Computed values

MnZn6 (Cmmm) | LDA | net magnetic moment μ 0.35 μ_B/atom
CuAl2-type FeGe2 | BEEF-vdW | net magnetic moment μ 0.42 μ_B/atom
ReCo3 (No. 194), cell parameters taken from ReIr3 | HSE06 (remark: doubtful: the cell isn't fully relaxed) | net magnetic moment μ 2.00 μ_B/atom
CrPd5Cu2 (I4/mmm), on the lattice of CrNi5Cu2 | r2SCAN | net magnetic moment μ 0.35 μ_B/atom
RuNi3Cu4 (No. 35), +1.12% shear deformation between [010] and [100] | PBEsol | net magnetic moment μ 0.13 μ_B/atom
TiMoReS6 (P3m1), on the lattice of TiMoReSe6 | HISS (remark: doubtful) | net magnetic moment μ 0.01 μ_B/atom
TaCo3 (Pmmn) | PBEsol | net magnetic moment μ 0.39 μ_B/atom
HfSnVS6 (No. 149) | rev-vdW-DF2 | net magnetic moment μ 0.10 μ_B/atom
Rh5Ni2 (I4/mmm) | PBEsol (remark: doubtful) | net magnetic moment μ 0.12 μ_B/atom
Co5Al7 (No. 38) | HSE06 | net magnetic moment μ 0.58 μ_B/atom
Co2Ag2Cu3 (No. 160), at 3 GPa | TM | net magnetic moment μ 0.49 μ_B/atom
VCrMnGe (No. 216) | PBEsol+SOC (remark: doubtful) | net magnetic moment μ 0.49 μ_B/atom
VTe2 (P63mc), at 1 GPa | LDA (remark: doubtful) | net magnetic moment μ 0.00 μ_B/atom
V2ReS4Se2 (P3m1), on the lattice of Ta2ReS4Se2 | HSE06+D3(BJ) | net magnetic moment μ 0.33 μ_B/atom
Co5Ni4 (No. 139), +0.75% shear deformation between [001] and [110] | r2SCAN | net magnetic moment μ 1.29 μ_B/atom
M-GdNbO4, -2% axial strain in the [010] direction | HSE06 | net magnetic moment μ 1.17 μ_B/atom